Computed values

Compound; Space group; Case; Method; Remark; Result
adsorbate-free Cu(111); -; "C atom (in a molecule with no bond to the surface; bonded to 2 H, N and C; one of 3 alike) of intact adsorbed NEt3, coverage 1.14 per nm²"; r2SCAN ΔSCF on r2SCAN+rVV10 geometries; "its lab check passed, but had no case like this; a charge-transfer final state, so the main line may lie higher"; C 1s binding energy (referenced to the Fermi level, calibrated to one measured line) 285.33 eV
surface reaction Al(N(CH3)2)[MeC(NMe)2]* → Al(N(CH3)2)* + MeC(NMe)2* on RuAl(110) terminated by Al and Ru; -; Me-amd: N,N'-dimethylacetamidinate; harmonic transition-state theory on r2SCAN+rVV10//rev-vdW-DF2; "the same calculation in rev-vdW-DF2 missed its lab check on barriers; the slab's lower magnetic state isn't used"; "log₁₀ of the forward rate constant k_f (s⁻¹) at 200 °C 6.1; log₁₀ of the forward rate constant k_f (s⁻¹) at 300 °C 7.2; log₁₀ of the forward rate constant k_f (s⁻¹) at 400 °C 7.9; log10 of the site-normalized backward rate constant in s⁻¹ at unit coverages, 300 °C 10.4"
Si(100)-2×1 surface saturated with H–Si–Si–NH2 dimers, all oriented the same way within a row; -; "C atom (in CHF2; bonded to H and 2 F, and to N of the surface) of reacted CF2 (turned into CHF2 (with H from the slab, on N)), coverage 0.85 per nm²"; HSE06 ΔSCF on r2SCAN+rVV10 geometries; "not checked against measurements; other products may be lower; less sure, as electrons probably drifted into a level that the hole pulls down"; carbon 1s core-electron binding energy shift (ΔCEBE) from C bonded to 2 F in gaseous CF2 -3.84 eV
c-C(CH3)(NCH3)N(CH3)SiH/Ni(111); -; -; r2SCAN+rVV10//rev-vdW-DF2; "the same calculation in rev-vdW-DF2 missed its lab check; some starts fell apart, so it may be short-lived"; formation energy referenced to gas-phase CH4, NH3, SiH4 and H2 3.16 eV
protolytic cleavage of a ligand from PtF6 by (CH3)3CNH2 yielding Pt((CH3)3CNH)F5 and HF in the gas phase; -; -; ωB97M-V//ωB97X-D3(BJ); "this method missed its lab check on activation energies; strong spin-orbit coupling is left out"; Δ‡H at 298 K (triplet PES, referenced to separated reactants) -105.8 kJ mol⁻¹
reaction Ir(cod)(Cp)* + O* → Ir(cyclo[CCH2CH2CHCHCH2CH2CH])(Cp)* + OH* on Ir(211) precovered with 7.7 O per nm²; -; 1.82 nm² cell, cod: 1,5-cyclooctadiene; RPBE//rev-vdW-DF2; "the clean surface was searched harder than the layer; it binds differently on the clean surface; the clean surface's cell may differ in width"; transition-state energy relative to that on the clean surface, both referenced to the gas phase 0.84 eV
reaction Ni(CH2CHCH2)(Cp)* → Ni(CH2CHCH)(Cp)* + H* on Ni/Si-terminated NiSi(111) precovered with 7.8 Ni per nm²; -; 1.16 nm² cell; harmonic transition-state theory on RPBE//rev-vdW-DF2; "an adsorbed state may be short-lived; the barrier may be far too high, as the path may not begin at the reactant's lowest pose; may be too fast, as any rise to the separated fragments isn't counted"; "log₁₀ of the forward rate constant k_f (s⁻¹) at 200 °C 5.3; log₁₀ of the forward rate constant k_f (s⁻¹) at 300 °C 6.6; log₁₀ of the forward rate constant k_f (s⁻¹) at 400 °C 7.6"
a-Ga2O3; -; O atom (bonded to 3 Ga at 1.91 to 1.94 Å), defect-free, quenched sample 5; HSE06 on r2SCAN geometries; "such values missed their lab check; a learned potential made the glass"; oxygen-17 quadrupolar coupling C_Q 5.87 MHz
Q³ α-cristobalite SiO2(101) surface (4.9 SiOH nm⁻²); -; band of the O-H stretch of OH bonded to Si (one mode per cell) at the reacting site after the step O-HfBr3* + NH3 → O-HfBr2(NH2)* + HBr (earlier: HfBr4 binds at O-H and loses Br as HBr), 1.6 nm² cell; HSE06-D3(BJ); the product may have lower forms; average bond length for the stretching mode 0.958 Å
interstitial Ni in amorphous HfSiO4; -; mean over cells' lowest sites; PBEsol on r2SCAN geometries; "not checked against measurements; a learned potential made the glass"; "(2+/+) charge transition level above the VBM 1.32 eV; (+/0) charge transition level above the VBM 2.38 eV; (0/-) charge transition level above the VBM 4.13 eV"
F-43m CdTe host with iodine incorporated at 3.12% of the tellurium lattice positions (4.5×10²⁰ cm⁻³); -; periodic array of neutral dopants, at the undoped r2SCAN+rVV10 lattice, no spin-orbit coupling; TASK on r2SCAN geometries; not checked against measurements; "VBM shift upon doping, with host-core alignment -0.055 eV; VBM spectral weight 97 %; proportion of the VBM wavefunction residing on I 0.7 %; doping-induced conduction band edge shift (aligned at the host cores) -0.065 eV; CBM spectral weight 100 %; iodine character of the conduction band edge 0.8 %"
reaction Ru(C2H5)Cp(CO)2* + O* → Ru(cyclo[CCHCHCHCH])(C2H5)(CO)2* + OH* on Ru(0001) precovered with 7.5 O per nm²; -; 1.59 nm² cell; optB88-vdW//rev-vdW-DF2; "the same calculation in rev-vdW-DF2 missed its lab check on clean surfaces' barriers; an adsorbed state may be short-lived"; reaction barrier referenced to the separately adsorbed reactants 0.91 eV
adsorbate-free Mo(110); -; band of the umbrella of CH3 bonded to Si (one mode per cell) at the reacting site after the step SiHMe3 → SiMe3* + H*, 1.1 nm² cell; rev-vdW-DF2; "not checked against measurements; the product may have lower forms"; IR intensity per cell with the field normal to the surface 1.2 km/mol
Si3≡Si• dangling bond near the HfSiO4/Si(001) interface; -; 0.5 Å into the Si from interface 2, the lower (001) face of Si against HfSiO4, total charge 0, reaction: Si-Cl + H2O → Si-OH + HCl; HISS; "one path at one site in one model; not checked against measurements"; "initial-state energy relative to the isolated neutral passivated site and gas-phase H2O -0.51 eV; E_final − [E(isolated neutral passivated site) + E(H2O, gas)] 0.87 eV"
the aqueous cleavage of the Si-O bond of Si-OH at a corner of the cage Si4O6, whose other corners bear H (a cluster model of SiO2) by F⁻; -; 3 further explicit waters, etchant at 1 mol/L, an alternative to the lowest path found, associative path; LC-ωPBE-D3(BJ)/SMD//B3LYP-D4; this method missed its lab check; Gibbs free energy barrier at 25 °C (largest rise from the reactants or any preceding minimum) 124.4 kJ mol⁻¹
the aqueous cleavage of the Sn-O bond of SnF3-OSi(OH)3 (a cluster model of a silicate of Sn) by HCl; -; 3 further explicit waters, etchant at 1 mol/L, its parts already together, a path on which the metal first binds the new group; LC-ωPBE-D3(BJ)/SMD//B3LYP-D4; "this method missed its lab check; the metal has fewer neighbors than in many solids, so may react far more easily than its film; the metal may hold too few waters; ωB97M-V's barriers on metals are below measured ones; forms with a further bridge, which can be much lower, were left out"; "Gibbs free energy barrier at 25 °C (largest rise from the reactants or any preceding minimum) 49.4 kJ mol⁻¹; log10 of the per-bond transition state theory rate in s⁻¹ at 25 °C with 1 M preformed etchant complex 4.1"
In/Sb co-substituted rutile TiO2 (1 In and 1 Sb per 16 f.u., each replacing one Ti); -; lowest arrangement found, stress-free, space group Fmm2, the ideal rutile cell's axes a ≤ b, single domain at 0 K and fixed strain; DFT (LDA); "the same calculation in r2SCAN+rVV10 missed its lab check; the rutile cell can't hold a distortion that may lower it; functionals disagree on whether it's polar; the cell is polar, so this may be a frozen ferroelectric's response; undoped rutile TiO2 comes out much too soft"; "differential permittivity along b averaged over fields from −1 to +1 MV/cm 203; ΔP_b from 0 to 1 MV/cm (E ∥ b) 17.85 μC cm⁻²; energy-storage density W at E = 1 MV/cm (E ∥ b) 5.65 J/cm³"
titanium disilicide; Fddd; stoichiometric crystal, with a the shortest axis and c the longest; r2SCAN + transition-state theory with r2SCAN vibrations; "this method missed its lab check on diffusion in compounds; leaves out a mechanism that could be faster; a lower path may exist"; c-axis diffusion prefactor D_0 for net mass transport of Ti (non-tracer) 9 cm²/s
a-InGaZnO (In:Ga:Zn = 2:1:3); -; "O atom (neighbours Zn at 1.89 Å (which has 4 O), Zn at 1.92 Å (4 O), In at 2.15 Å (5 O); 3.09 Å from the defect) at an O vacancy holding one H (charge -1; as H on metal; the missing O was bonded to 2 In and 2 Zn; nearest metals In at 2.2 Å, In at 2.3 Å, Zn at 2.4 Å, Ga at 2.9 Å and Zn at 3.0 Å)"; HSE06 on r2SCAN geometries; "such values missed their lab check; a learned potential made the glass; it may ionize in a larger cell; metals trap two of the electrons, and in HSE06 such forms are almost never as stable as charge +1"; "oxygen-17 quadrupolar coupling C_Q 5.35 MHz; quadrupolar asymmetry 0.39"
rhombohedral BaTiO3; R3m; interstitial Mo; r2SCAN with HSE06 band edges; "a lower state may be missing; a further charge may be stable"; lowest stable charge state q 0.00 e
substitutional defect In_S in an unsupported 1T-SnS2 sheet one monolayer thick; -; -; rev-vdW-DF2; "the same atoms are lower as another defect; such values missed their lab check"; "(+/0) charge transition level above the VBM 1.07 eV; (+/0) charge transition level below the CBM 0.42 eV; CTL (+1/0) w.r.t. vacuum -5.88 eV; (0/-) charge transition level above the VBM 1.48 eV; (0/-) charge transition level below the CBM 0.00 eV; CTL (0/-1) w.r.t. vacuum -5.47 eV"
gallium mononitride; -; Fe-P pair (Fe_Ga–P_N), charge +1, spin 2, about C3v symmetry, nucleus: N with 1 Fe at 1.91 Å and 3 Ga at 1.96 to 1.98 Å, 1.91 Å from the atom with the most spin, mean of 3 alike; r2SCAN on HSE06 geometries; "may be spin-contaminated; in a test radical the isotropic part was over 25% off the all-electron value"; "isotropic ¹⁴N hfcc 5.36 MHz; nitrogen-14 anisotropic hyperfine parameter (A∥ − a)/2 0.89 MHz"
rutile (titanium(IV) oxide); -; substitutional Os on the Ti site, charge +1, spin 3/2, about D2h symmetry, nucleus: Ti with 6 O at 1.89 to 2.01 Å, 3.02 Å from the atom with the most spin, mean of 2 alike; r2SCAN on HSE06 geometries; not checked against measurements; C_Q(⁴⁷Ti) -15.3 MHz
HfO2:Sr (Pca2₁, 6.25% cation-site substitution, 3.12% of O sites vacant for charge balance); -; (111) film at +2% biaxial strain, one quasi-random Hf30Sr2O62 cell, lowest unconstrained path found for polarization reversal in 32 formula units; r2SCAN+rVV10; "not checked against measurements; the polar phase is strongly distorted; the saddle is unconfirmed"; ferroelectric switching barrier 36.4 meV per formula unit
second intermediate in the aqueous oxidation of the Ge-Si bond of Ge(OH)3-SiH3 (a cluster model of SiGe) by H2O2 with HF; -; "3 further explicit waters, etchant at 1 mol/L, its parts already together, multistep oxidation; at this point: with the bond broken and nothing in its place"; ωB97M-V/SMD//B3LYP-D4; -; "IAO-derived charge of the germanium center 0.80 e; IAO-derived partial atomic charge on the Si being displaced 1.07 e"
aluminium nitride; -; substitutional Pt on the Al site, charge 0, spin 3/2, about C3v symmetry, nucleus: Al with 4 N at 1.89 to 1.91 Å, 5.02 Å from the atom with the most spin; r2SCAN on HSE06 geometries; the isotropic part lacks core polarization; "isotropic component of the aluminum-27 hyperfine interaction 3.01 MHz; b(²⁷Al) = (A_∥ − A_iso)/2 0.45 MHz"
interstitial O near the interface of orthorhombic HfO2(100) on amorphous SiO2; -; 0.5 Å into the amorphous SiO2 from interface 1, bonded to 1 Hf + 1 O at charge +1, bonded to 1 Hf + 1 Si at charge -2; HISS; "one site in one model; shallow levels aren't counted"; "favoured charge state with the Fermi level at the valence band edge of orthorhombic HfO2 1 e; thermodynamically stable charge state at E_F = E_CBM of orthorhombic HfO2 -2 e"
WO2Cl2 adsorbed on Si-terminated tetragonal WSi2(112) precovered with 4.8 CH3 per nm²; -; 1.24 nm² cell; RPBE//rev-vdW-DF2; a rough estimate, and no saddle; energy required to push the molecule through the adsorbed layer, relative to the gas 1.95 eV
gaseous Sn(iPr)(NMe2); -; name: (dimethylamido)(isopropyl)tin; G0W0@ωB97X-D3(BJ)//ωB97X-D3(BJ); not checked against measurements; "negative of the energy of occupied level 2 relative to vacuum, counted from the highest, degenerate levels grouped 8.4 eV; negative of the energy of occupied level 3 relative to vacuum, counted from the highest, degenerate levels grouped 10.2 eV; negative of the energy of occupied level 4 relative to vacuum, counted from the highest, degenerate levels grouped 11.9 eV; negative of the energy of occupied level 5 relative to vacuum, counted from the highest, degenerate levels grouped 12.0 eV; negative of the energy of occupied level 6 relative to vacuum, counted from the highest, degenerate levels grouped 12.9 eV; negative of the energy of occupied level 7 relative to vacuum, counted from the highest, degenerate levels grouped 13.2 eV"
amorphous In-Ga oxide (In:Ga = 3:1); -; "In atom (bonded to 5 O; to 6 O without the defect; 2.33 Å from the defect) at interstitial H (charge -1; as a hydroxyl; nearest metals In at 2.3 Å, In at 2.4 Å, In at 2.7 Å, In at 2.9 Å and In at 2.9 Å)"; DFT (r2SCAN); "not checked against measurements; a learned potential made the glass; metals trap two of the electrons, and in HSE06 such forms are almost never as stable as charge +1; without the cell's charged background, about 0.2 eV higher per unit of positive charge; with the core hole its sign may differ"; "In 1s BE shift (initial state only) vs. mean In BE of the defect-free film 0.28 eV; initial-state ΔBE(In 1s) vs. the same atom without the defect -0.18 eV"
aluminium arsenide; -; Te-vacancy pair (Te_As–Va_Al), in its lowest form at each charge; hybrid DFT (HSE06); "the spin is unsure; not checked against measurements"; "(0/-) charge transition level above the VBM 0.74 eV; pressure derivative of the (0/-1) level position above the valence-band maximum -19 meV/GPa; rate of change with pressure of E_C − E_T for the (0/-1) level -2 meV/GPa"
paratellurite (tellurium(IV) oxide); -; substitutional Au on the Te site, in the growth that favours it most, with chemical potentials relative to the elements of 0 eV for Au and -0.97 eV for Te; r2SCAN with HSE06 band edges; not checked against measurements; defect formation energy E^f for a mid-gap Fermi level 2.45 eV